{"formula": "YCO3F", "sg": "P-62m", "xc": "PBEsol", "CBM effective mass [m_0]": 1.76}
{"formula": "AgSc2AsSe2", "sg": "I-4m2", "xc": "r²SCAN+SOC", "CBM effective mass [m_0]": 1.16}
{"formula": "FrLaS2", "sg": "P63/mmc", "xc": "SCAN+rVV10", "CBM effective mass [m_0]": 0.57}
{"formula": "LiHfPtTl", "sg": "F-43m", "xc": "PBEsol", "CBM effective mass [m_0]": 1.23}
{"formula": "Ag2InAlTe2Se2", "sg": "P1", "xc": "optPBE-vdW", "CBM effective mass [m_0]": 0.06}
{"formula": "AgMgCuSe2", "sg": "P2/c", "xc": "r2SCAN", "CBM effective mass [m_0]": 0.35}
{"formula": "CsBiF4", "sg": "P4/mmm", "xc": "LDA", "CBM effective mass [m_0]": 0.44}
{"formula": "YInSe2", "sg": "R-3m", "xc": "r2SCAN", "CBM effective mass [m_0]": 0.70}
{"formula": "P2Se3", "sg": "P-3m1", "xc": "r²SCAN+D3(BJ)", "remark": "doubtful: the gap is so narrow that the bands may be inverted", "CBM effective mass [m_0]": 0.10}
{"formula": "Cu2CdSnSSe3", "sg": "Cm", "xc": "TASK", "CBM effective mass [m_0]": 0.09}
{"formula": "TlMgScI2Br4", "sg": "C2", "xc": "LDA", "remark": "doubtful: it relaxed to a cell whose proportions differ from the given one's by over 8%", "CBM effective mass [m_0]": 1.81}
{"formula": "CsLiNiF6", "sg": "P312", "xc": "PBEsol", "CBM effective mass [m_0]": 4.55}